DFT results

compound & symmetry & case & method & remark & result \\
\hline
polar orthorhombic HfO2 & Pca2_1, No. 29 & N_O-N_O associate, charge +1, spin 1/2, on the O site with 3 Hf at a mean 2.10 Å and the O site with 3 Hf at a mean 2.10 Å, about C1 symmetry, nucleus: O with 4 Hf at 2.11 to 2.25 Å, 3.14 Å from the atom with the most spin & PBEsol on HSE06 geometries & the electron may be partly the host's own & isotropic part of the ¹⁷O hyperfine tensor -4.16 MHz; axial component of the ¹⁷O hyperfine tensor, (A∥ − A_iso)/2 -1.78 MHz; ¹⁷O quadrupolar coupling constant C_Q -0.88 MHz; Voronoi atomic spin population ρ 0.009 electrons \\
corundum (Al2O3) & - & Ge_Al-Hf_Al associate, charge -1, spin 1/2, about C3 symmetry, nucleus: O with 4 Al at 1.81 to 2.02 Å, 4.2 Å from the atom with the most spin, mean of 3 alike & PBEsol on HSE06 geometries & - & isotropic part of the ¹⁷O hyperfine tensor -4.76 MHz; axial component of the ¹⁷O hyperfine tensor, (A∥ − A_iso)/2 -0.45 MHz; Voronoi atomic spin population ρ 0.003 electrons \\
monoclinic ZrO2 & P21/c & vanadium (V, which isn't a vacancy) on Zr's site, charge -1, spin 1, about C1 symmetry, nucleus: O with 1 V at 2.13 Å and 3 Zr at 2.13 to 2.24 Å, 2.13 Å from the atom with the most spin & DD-PBE0 on HSE06 geometries & - & isotropic part of the ¹⁷O hyperfine tensor 1.83 MHz; axial component of the ¹⁷O hyperfine tensor, (A∥ − A_iso)/2 -1.30 MHz; ¹⁷O quadrupolar coupling constant C_Q -1.02 MHz; Voronoi atomic spin population ρ 0.012 electrons \\